First-principles data

Formula, Space group, System, Theory, Remark, Result
tetragonal Ga1 Ni2 Pt1, P4/mmm, -, WC, -, density of states N(E) averaged over approximately EF ± 0.2 eV 0.869 states/eV per atom; average Fermi velocity 2.590 10⁵ m/s; spin polarisation near the Fermi level -30.31 %; largest local magnetic moment (spin contribution) 0.312 μB
cubic In1 Rh2 Ru1, Fm-3m, -, PBEsol+SOC, -, density of states N(E) averaged over approximately EF ± 0.2 eV 1.486 states/eV per atom; largest local magnetic moment (spin contribution) 1.716 μB; maximum absolute m_orb over all atomic sites 0.105 μB
tetragonal Al1 Cu1 Pt2, I4/mmm, -, r2SCAN, without LO-TO splitting, highest optical phonon frequency at Γ 282 1/cm
orthorhombic B1 Cu1 Ti1, Cmcm, -, r²SCAN+D3(BJ), -, atomic volume 11 Å^3/atom
rhombohedral Ag2 F6 Rb1 Rh1, R-3, under biaxial strain of +0.8% in the (11-20) plane, PBEsol, -, lowest optical-branch frequency at the BZ center (negative for an imaginary mode) 57.92 1/cm; average electronic part of the relative permittivity 3.178; mean long-wavelength refractive index 1.783
tetragonal Ca2 La2 Ru1, P4/mmm, -, PET-OMAD-S (machine-learned potential), -, atomic volume 34 Å^3/atom
rhombohedral Cs2 O8 S2 Sr1, R-3m, -, MACE-MPA-0 (machine-learned potential), -, E_form -2.2 eV per atom
orthorhombic Mo3 Ta2 W1, Cmm2, -, HSE06, without LO-TO splitting, highest optical phonon frequency at Γ 257 1/cm
trigonal Hg1 Se2 Zn1, P3m1, -, PET-OMAD-S (machine-learned potential), -, atomic volume 25 Å^3/atom
trigonal Al4 As3 In2 P3, P3m1, under biaxial strain of +2% in the (0001) plane, HSE06, -, computed minimum direct energy gap 1.682 eV; E_strain 9.237 meV atom⁻¹; average in-plane stress (tensile positive) 3.073 GPa
trigonal Ag2 In2 Sb1, P-3m1, -, r2SCAN, -, E_form 0.1 eV per atom
CaNiCu2, R3m, -, SCAN, doubtful: it includes the strain energy of another functional's geometry, E_form -0.1 eV per atom
trigonal Re2 S5 Te1 W1, P3m1, -, HSE06+D3(BJ), -, E_form -0.5 eV per atom
rhombohedral Mo4 W1, R-3m, -, r2SCAN, without LO-TO splitting, highest optical phonon frequency at Γ 247 1/cm
rhombohedral Pb3 Se2 Sn2 Te3, R3m, -, PET-OMat-S (machine-learned potential), -, incompressibility 33 GPa
tetragonal Ga1 Ni2 Ta1, P4/mmm, -, vdW-DF-C09, -, E_form -0.3 eV per atom
K3Li3P2, R-3m, -, r2SCAN, -, computed minimum direct energy gap 1.821 eV
SrCu2Ga3, P6/mmm, -, PBEsol, -, E_form -0.3 eV per atom
rhombohedral Ta5 V2, R-3m, -, LDA, -, atomic volume 16 Å^3/atom
tetragonal Pd5 Rh1, P4/mmm, under biaxial strain of -1% in the (100) plane, rev-vdW-DF2, -, density of states N(E) averaged over approximately EF ± 0.2 eV 2.041 states/eV per atom; E_strain 2.603 meV atom⁻¹; average in-plane stress (tensile positive) -2.829 GPa
orthorhombic Cu6 In3 Nb2 Ta1, Cmmm, -, PBEsol, without LO-TO splitting, highest optical phonon frequency at Γ 218 1/cm
hexagonal Li1 P1 Sn1, P6₃mc, -, LAK, -, computed energy gap 0.0 eV
CsH2I, Pmmn, -, r²SCAN+D3(BJ), -, length of lattice vector a 5.448 angstrom; b lattice parameter 5.631 angstrom; lattice parameter c 7.985 angstrom; volumetric mass density 3.549 g/cm^3; mean NN distance 1.962 angstrom
monoclinic Ge1 Mo1 Si3 V1, Cm, -, PET-MAD-S 1.6 (machine-learned potential), -, lowest optical-branch frequency at the BZ center (negative for an imaginary mode) 183.8 1/cm